* Ti3Mo2Zn (space group Cmmm): DFT-r2SCAN plasma energy 4.62 eV, r.m.s. Fermi speed 3.91 ×10⁵ m/s, ρ·λ 9.57 ×10⁻¹⁶ Ω m², smallest intraband plasma frequency 3.86 eV, ω_p,max 5.72 eV, resistivity–mean free path product along the best axis 6.21 ×10⁻¹⁶ Ω m²
* C11H18Cl3N3O3 (space group Pc): r2SCAN+rVV10 energy offset between the first and second valence bands 0.00 eV
* Ac2AlRhO6 (space group Fm-3m): DFT-r2SCAN heat of formation -3.0 eV atom⁻¹
* MgTiAgAu (space group F-43m): DFT-r2SCAN Ti 3d electron count per atom (filled states) 3.1, mean energy of the filled titanium 3d states measured from the Fermi level -1.56 eV, Ag 4d electron count per atom (filled states) 9.8, mean energy of the filled silver 4d states measured from the Fermi level -5.37 eV, Au 5d electron count per atom (filled states) 9.6, mean energy of the filled gold 5d states measured from the Fermi level -5.20 eV